Relaxed structures from a DFT study of these cases:
- a 2-atom Nb cluster on hydroxylated monoclinic HfO2(-111), with 2.3 terminal OH and 2.3 bridging OH per nm²
- a single Nb adatom on hydroxylated monoclinic HfO2(-111), with 2.3 terminal OH and 2.3 bridging OH per nm²
- a 3-atom Nb cluster on hydroxylated monoclinic HfO2(-111), with 2.3 terminal OH and 2.3 bridging OH per nm²
- a 4-atom Nb cluster on hydroxylated monoclinic HfO2(-111), with 2.3 terminal OH and 2.3 bridging OH per nm²
- a 5-atom Nb cluster on hydroxylated monoclinic HfO2(-111), with 2.3 terminal OH and 2.3 bridging OH per nm²
- a 6-atom Nb cluster on hydroxylated monoclinic HfO2(-111), with 2.3 terminal OH and 2.3 bridging OH per nm²

They can include metastable forms and reference structures, such as a clean host or a free molecule. Learned potentials proposed many of the starting structures, and made any amorphous part.

A slab (H12Hf36Nb6O78, net moment 2 μB), relaxed in PBEsol with the first 45 atoms held:
132
Lattice="11.8704 0 0 -4.9449 11.0328 0 0 0 29.8" pbc="T T F"
H 5.752 0.768 2.002
H 0.146 4.445 2.002
H 6.412 8.123 2.002
O 6.536 0.736 2.554
O 0.931 4.414 2.554
O 7.197 8.091 2.554
H 7.313 2.318 2.788
H 1.708 5.995 2.788
H -3.897 9.673 2.788
O 7.826 3.063 3.194
O 2.221 6.74 3.194
O -3.384 10.418 3.194
O 10.59 0.437 3.717
O 4.985 4.115 3.717
O -0.62 7.792 3.717
O 4.18 0.523 3.891
O -1.425 4.201 3.891
O 4.84 7.878 3.891
O 1.743 1.993 4.308
Hf 9.5 2.306 4.263
O 8.008 5.67 4.308
Hf 3.895 5.984 4.263
O 2.403 9.348 4.308
Hf -1.71 9.662 4.263
Hf 6.26 0.164 4.484
O 8.253 0.694 4.527
Hf 3.756 2.563 4.467
Hf 0.655 3.842 4.484
O 2.648 4.372 4.527
Hf -1.849 6.241 4.467
Hf 6.92 7.519 4.484
O -2.957 8.05 4.527
Hf 4.416 9.918 4.467
Hf 0.508 0.409 4.787
Hf 6.773 4.087 4.787
Hf 1.168 7.764 4.787
O 5.818 2.115 5.187
O 0.212 5.793 5.187
O 6.478 9.47 5.187
O -0.556 2.245 5.378
O 5.71 5.923 5.378
O 0.105 9.6 5.378
O 8.502 3.201 5.728
O 2.897 6.879 5.728
O -2.708 10.556 5.728
O 3.703 2.797 6.439
O -1.906 6.46 6.421
O 4.369 10.119 6.43
O 6.612 0.174 6.785
O 1.018 3.834 6.818
O 7.276 7.508 6.802
O 0.215 0.297 6.944
O 6.47 3.972 6.943
O 0.857 7.656 6.946
Hf 5.472 1.99 7.279
Hf -0.117 5.661 7.312
Hf 6.159 9.314 7.284
O 4.212 0.414 7.574
Hf -0.266 2.286 7.552
O -1.388 4.067 7.554
Hf 5.991 5.964 7.584
O 4.887 7.767 7.62
Hf 0.398 9.642 7.552
O 9.625 1.674 7.691
Hf 8.519 3.502 7.729
O 4.018 5.368 7.695
O -1.578 9.031 7.725
Hf -2.693 10.841 7.739
Hf 2.893 7.178 7.769
Hf 8.365 0.108 7.956
Hf 2.747 3.838 8.031
Hf -2.827 7.442 8
O 1.788 1.798 8.339
O 8.029 5.469 8.335
O 2.426 9.175 8.317
O 7.232 1.954 8.537
O 1.631 5.661 8.547
O -3.984 9.306 8.539
O -1.147 6.538 8.828
O 5.212 10.331 8.839
O 4.536 2.978 8.857
O -0.265 2.55 9.589
O 5.974 6.158 9.624
O 0.396 9.988 9.574
O 8.849 3.519 9.88
O 3.234 7.275 9.926
O -2.4 10.886 9.916
O 2.417 3.688 10.132
O -3.205 7.335 10.126
O 3.119 11.025 10.062
Hf 1.522 1.695 10.428
Hf 7.704 5.33 10.472
Hf 2.154 9.101 10.501
Hf 7.617 1.954 10.694
Hf -3.655 9.325 10.743
O 5.638 1.406 10.817
Hf 4.489 3.19 10.813
O -0.006 5.043 10.8
O 0.742 7.575 10.766
Hf 5.174 10.616 10.786
Hf 1.944 5.755 10.947
Hf -1.202 6.878 10.887
O 6.244 8.798 10.863
O 0.237 0.147 10.962
O 6.542 3.717 11.01
Hf -1.268 3.491 11.077
Hf -0.565 10.868 11.083
Hf 4.973 7.18 11.159
O 4.145 5.164 11.392
O 9.62 1.587 11.479
O -1.635 8.977 11.475
O 3.272 1.652 11.564
O 9.422 5.175 11.694
O 3.941 9.186 11.729
O 0.444 2.607 12.148
O 6.754 6.296 12.076
O 1.078 10.079 12.094
H 6.786 0.232 12.611
O 7.319 1.13 12.734
H 1.426 3.728 12.677
H 0.223 1.9 12.78
O 1.915 4.616 12.77
H 7.312 6.593 12.829
O -3.801 9.142 12.844
Nb 0.619 8.118 12.966
H 8.179 0.934 13.147
H 7.191 8.86 13.159
Nb 3.096 7.896 13.317
Nb 3.784 5.729 13.463
Nb -1.398 6.058 13.518
Nb -1.94 8.246 13.538
Nb 1.212 5.956 14.187

A slab (H12Hf36Nb6O78, net moment 2 μB), relaxed in rev-vdW-DF2 with the first 45 atoms held:
132
Lattice="11.8704 0 0 -4.9449 11.0328 0 0 0 29.8" pbc="T T F"
H 5.752 0.768 2.002
H 0.146 4.445 2.002
H 6.412 8.123 2.002
O 6.536 0.736 2.554
O 0.931 4.414 2.554
O 7.197 8.091 2.554
H 7.313 2.318 2.788
H 1.708 5.995 2.788
H -3.897 9.673 2.788
O 7.826 3.063 3.194
O 2.221 6.74 3.194
O -3.384 10.418 3.194
O 10.59 0.437 3.717
O 4.985 4.115 3.717
O -0.62 7.792 3.717
O 4.18 0.523 3.891
O -1.425 4.201 3.891
O 4.84 7.878 3.891
O 1.743 1.993 4.308
Hf 9.5 2.306 4.263
O 8.008 5.67 4.308
Hf 3.895 5.984 4.263
O 2.403 9.348 4.308
Hf -1.71 9.662 4.263
Hf 6.26 0.164 4.484
O 8.253 0.694 4.527
Hf 3.756 2.563 4.467
Hf 0.655 3.842 4.484
O 2.648 4.372 4.527
Hf -1.849 6.241 4.467
Hf 6.92 7.519 4.484
O -2.957 8.05 4.527
Hf 4.416 9.918 4.467
Hf 0.508 0.409 4.787
Hf 6.773 4.087 4.787
Hf 1.168 7.764 4.787
O 5.818 2.115 5.187
O 0.212 5.793 5.187
O 6.478 9.47 5.187
O -0.556 2.245 5.378
O 5.71 5.923 5.378
O 0.105 9.6 5.378
O 8.502 3.201 5.728
O 2.897 6.879 5.728
O -2.708 10.556 5.728
O -1.91 6.459 6.44
O 4.362 10.118 6.446
O 3.696 2.789 6.452
O 6.613 0.158 6.797
O 1.021 3.836 6.828
O 7.283 7.507 6.82
O 0.212 0.292 6.961
O 6.467 3.973 6.961
O 0.857 7.654 6.964
Hf 5.481 1.989 7.302
Hf -0.119 5.663 7.337
Hf 6.156 9.32 7.308
O 4.215 0.41 7.623
Hf -0.266 2.285 7.569
O -1.389 4.069 7.587
Hf 5.996 5.96 7.609
Hf 0.398 9.635 7.583
O 9.63 1.666 7.696
O 4.017 5.361 7.702
O 4.887 7.766 7.651
O -1.582 9.024 7.734
Hf 8.51 3.486 7.757
Hf 2.894 7.169 7.781
Hf -2.697 10.834 7.752
Hf 8.36 0.112 7.993
Hf -2.828 7.431 8.037
Hf 2.745 3.829 8.054
O 1.789 1.793 8.368
O 8.038 5.462 8.376
O 2.433 9.163 8.359
O 7.228 1.944 8.55
O 1.628 5.657 8.583
O -3.986 9.3 8.581
O 4.537 2.985 8.887
O -1.129 6.548 8.883
O 5.214 10.332 8.882
O -0.265 2.552 9.618
O 0.389 9.936 9.633
O 5.977 6.151 9.661
O 8.842 3.497 9.933
O -2.392 10.877 9.944
O 3.239 7.263 9.966
O 3.108 11.015 10.114
O 2.413 3.683 10.176
O -3.195 7.326 10.19
Hf 1.511 1.696 10.471
Hf 7.703 5.308 10.525
Hf 2.178 9.066 10.533
O 5.613 1.372 10.805
Hf 7.607 1.921 10.84
Hf -3.654 9.311 10.806
Hf 5.17 10.615 10.843
Hf 4.491 3.181 10.855
O 0.001 5.037 10.874
O 0.755 7.57 10.861
O 6.25 8.783 10.913
O 0.244 0.136 11.003
Hf 1.955 5.731 11.017
Hf -1.194 6.862 10.962
Hf -1.274 3.467 11.127
O 6.524 3.712 11.061
Hf -0.609 10.872 11.103
Hf 4.979 7.169 11.213
O 4.144 5.156 11.443
O 9.665 1.567 11.526
O 3.256 1.643 11.631
O -1.613 8.982 11.57
O 9.426 5.161 11.761
O 3.939 9.17 11.786
O 6.754 6.274 12.15
O 0.434 2.578 12.212
O 1.096 10.117 12.208
H 1.634 10.929 12.595
O 7.284 1.238 12.781
H 0.204 1.855 12.824
H 1.486 3.697 12.785
O 1.951 4.587 12.857
H 7.304 6.599 12.896
O -3.804 9.168 12.921
Nb 0.627 8.064 13.094
H 7.187 8.947 13.276
H 8.065 1.208 13.356
Nb 3.129 7.889 13.421
Nb 3.845 5.72 13.552
Nb -1.421 6.038 13.646
Nb -1.947 8.238 13.661
Nb 1.231 5.927 14.295

A slab (H12Hf36Nb6O78), relaxed in PBEsol with the first 45 atoms held:
132
Lattice="11.8704 0 0 -4.9449 11.0328 0 0 0 29.8" pbc="T T F"
H 5.752 0.768 2.002
H 0.146 4.445 2.002
H 6.412 8.123 2.002
O 6.536 0.736 2.554
O 0.931 4.414 2.554
O 7.197 8.091 2.554
H 7.313 2.318 2.788
H 1.708 5.995 2.788
H -3.897 9.673 2.788
O 7.826 3.063 3.194
O 2.221 6.74 3.194
O -3.384 10.418 3.194
O 10.59 0.437 3.717
O 4.985 4.115 3.717
O -0.62 7.792 3.717
O 4.18 0.523 3.891
O -1.425 4.201 3.891
O 4.84 7.878 3.891
O 1.743 1.993 4.308
Hf 9.5 2.306 4.263
O 8.008 5.67 4.308
Hf 3.895 5.984 4.263
O 2.403 9.348 4.308
Hf -1.71 9.662 4.263
Hf 6.26 0.164 4.484
O 8.253 0.694 4.527
Hf 3.756 2.563 4.467
Hf 0.655 3.842 4.484
O 2.648 4.372 4.527
Hf -1.849 6.241 4.467
Hf 6.92 7.519 4.484
O -2.957 8.05 4.527
Hf 4.416 9.918 4.467
Hf 0.508 0.409 4.787
Hf 6.773 4.087 4.787
Hf 1.168 7.764 4.787
O 5.818 2.115 5.187
O 0.212 5.793 5.187
O 6.478 9.47 5.187
O -0.556 2.245 5.378
O 5.71 5.923 5.378
O 0.105 9.6 5.378
O 8.502 3.201 5.728
O 2.897 6.879 5.728
O -2.708 10.556 5.728
O 3.702 2.805 6.436
O -1.902 6.479 6.438
O 4.396 10.15 6.422
O 6.616 0.18 6.772
O 1.015 3.844 6.809
O 7.296 7.514 6.807
O 6.468 3.985 6.937
O 0.855 7.649 6.949
O 0.214 0.298 6.951
Hf 5.468 1.993 7.276
Hf -0.129 5.667 7.327
Hf 6.179 9.313 7.283
O 4.205 0.419 7.541
O -1.397 4.074 7.527
Hf 5.98 5.987 7.542
O 4.87 7.772 7.538
Hf 0.398 9.649 7.528
Hf -0.257 2.297 7.556
O 9.641 1.679 7.717
Hf 8.519 3.508 7.736
O 4.015 5.367 7.701
O -1.565 9.031 7.739
Hf 2.884 7.165 7.758
Hf -2.699 10.847 7.756
Hf 8.374 0.118 7.935
Hf 2.741 3.826 8.024
Hf -2.805 7.453 8.045
O 1.774 1.804 8.345
O 7.989 5.481 8.346
O 2.451 9.179 8.266
O 7.223 1.962 8.511
O 1.614 5.637 8.574
O -3.969 9.301 8.557
O 5.204 10.265 8.847
O 4.536 2.986 8.859
O -1.126 6.517 8.9
O 0.438 10.057 9.523
O -0.234 2.68 9.589
O 5.962 6.346 9.595
O 8.829 3.51 9.863
O 3.27 7.25 9.885
O -2.345 10.897 9.917
O 8.077 0.037 10.025
O 2.437 3.698 10.123
O -3.183 7.353 10.171
Hf 7.654 5.373 10.423
Hf 2.204 9.116 10.401
Hf 1.523 1.713 10.478
Hf 7.61 1.974 10.66
O 0.843 7.577 10.688
O 0.252 0.132 10.835
O 5.641 1.458 10.828
Hf 4.466 3.247 10.814
Hf -3.582 9.344 10.81
Hf 5.197 10.6 10.779
Hf 2.037 5.726 10.923
O 6.507 3.785 10.955
Hf -1.121 6.884 10.998
Hf -0.526 10.88 11.045
Hf 4.952 7.205 11.131
O 6.34 8.8 11.086
Hf -1.253 3.402 11.155
O 0.035 5.12 11.222
O 4.086 5.273 11.415
O -1.546 8.984 11.441
O 9.621 1.582 11.455
O 3.973 9.12 11.52
O 3.297 1.683 11.564
O 9.362 5.145 11.557
O 1.159 10.059 12.011
O 0.439 2.521 12.094
O 6.651 6.303 12.131
H 6.842 0.242 12.591
H 1.052 3.169 12.568
O 7.34 1.151 12.716
H 7.229 6.901 12.665
O 1.891 4.503 12.825
Nb 0.923 8.127 12.896
O -3.379 9.426 12.938
H 8.195 0.981 13.153
H 2.68 4.655 13.376
Nb 0.186 5.639 13.496
Nb -2.412 5.685 13.517
H -4.149 9.527 13.521
Nb -1.621 8.193 13.57
Nb 0.483 7.666 15.371
Nb -1.345 6.402 15.699

A slab (H12Hf36Nb6O78), relaxed in rev-vdW-DF2 with the first 45 atoms held:
132
Lattice="11.8704 0 0 -4.9449 11.0328 0 0 0 29.8" pbc="T T F"
H 5.752 0.768 2.002
H 0.146 4.445 2.002
H 6.412 8.123 2.002
O 6.536 0.736 2.554
O 0.931 4.414 2.554
O 7.197 8.091 2.554
H 7.313 2.318 2.788
H 1.708 5.995 2.788
H -3.897 9.673 2.788
O 7.826 3.063 3.194
O 2.221 6.74 3.194
O -3.384 10.418 3.194
O 10.59 0.437 3.717
O 4.985 4.115 3.717
O -0.62 7.792 3.717
O 4.18 0.523 3.891
O -1.425 4.201 3.891
O 4.84 7.878 3.891
O 1.743 1.993 4.308
Hf 9.5 2.306 4.263
O 8.008 5.67 4.308
Hf 3.895 5.984 4.263
O 2.403 9.348 4.308
Hf -1.71 9.662 4.263
Hf 6.26 0.164 4.484
O 8.253 0.694 4.527
Hf 3.756 2.563 4.467
Hf 0.655 3.842 4.484
O 2.648 4.372 4.527
Hf -1.849 6.241 4.467
Hf 6.92 7.519 4.484
O -2.957 8.05 4.527
Hf 4.416 9.918 4.467
Hf 0.508 0.409 4.787
Hf 6.773 4.087 4.787
Hf 1.168 7.764 4.787
O 5.818 2.115 5.187
O 0.212 5.793 5.187
O 6.478 9.47 5.187
O -0.556 2.245 5.378
O 5.71 5.923 5.378
O 0.105 9.6 5.378
O 8.502 3.201 5.728
O 2.897 6.879 5.728
O -2.708 10.556 5.728
O 3.695 2.798 6.448
O 4.389 10.149 6.438
O -1.907 6.476 6.459
O 6.616 0.165 6.785
O 1.018 3.844 6.821
O 7.301 7.511 6.827
O 0.211 0.291 6.971
O 6.465 3.986 6.953
O 0.854 7.645 6.968
Hf 5.476 1.993 7.299
Hf 6.174 9.317 7.309
Hf -0.134 5.67 7.356
O 4.207 0.416 7.587
Hf -0.255 2.297 7.579
O -1.399 4.074 7.563
Hf 5.986 5.982 7.566
O 4.869 7.769 7.567
Hf 0.394 9.643 7.555
O 9.649 1.67 7.732
O 4.015 5.359 7.709
O -1.574 9.023 7.743
Hf 8.512 3.491 7.764
Hf 2.886 7.151 7.768
Hf -2.705 10.838 7.768
Hf 8.37 0.122 7.968
Hf 2.74 3.814 8.047
Hf -2.805 7.441 8.085
O 2.458 9.167 8.298
O 1.777 1.798 8.372
O 7.998 5.473 8.386
O 7.221 1.952 8.522
O 1.61 5.631 8.612
O -3.974 9.29 8.603
O 4.54 2.998 8.889
O 5.201 10.255 8.895
O -1.118 6.515 8.956
O -0.229 2.683 9.626
O 5.965 6.333 9.636
O 0.422 9.991 9.579
O 8.825 3.491 9.914
O 3.271 7.236 9.923
O -2.347 10.887 9.943
O 8.061 0.021 10.07
O 2.434 3.689 10.167
O -3.176 7.347 10.241
Hf 2.223 9.087 10.413
Hf 1.507 1.708 10.521
Hf 7.663 5.348 10.473
O 5.612 1.423 10.794
Hf 7.598 1.942 10.796
O 0.857 7.578 10.796
Hf 5.185 10.591 10.845
O 0.252 0.115 10.876
Hf 4.469 3.232 10.86
Hf -3.586 9.328 10.878
O 6.494 3.777 11.011
Hf 2.037 5.699 10.984
Hf -1.12 6.877 11.089
Hf -0.577 10.885 11.067
Hf -1.264 3.391 11.207
Hf 4.959 7.182 11.189
O 6.336 8.783 11.157
O 0.04 5.103 11.286
O 9.661 1.553 11.492
O 4.09 5.26 11.476
O -1.523 8.996 11.535
O 3.281 1.666 11.633
O 9.36 5.132 11.632
O 3.949 9.094 11.593
O 1.196 10.099 12.101
O 0.432 2.488 12.162
O 6.661 6.284 12.208
H 1.708 10.918 12.519
O 7.298 1.244 12.739
H 1.045 3.1 12.662
H 7.216 6.91 12.727
O 1.921 4.48 12.906
Nb 0.94 8.086 13.022
O -3.401 9.403 13.019
H 8.08 1.198 13.313
H 2.715 4.63 13.447
Nb 0.2 5.602 13.606
Nb -2.421 5.66 13.618
H -4.18 9.515 13.589
Nb -1.608 8.172 13.699
Nb 0.514 7.619 15.505
Nb -1.342 6.346 15.827
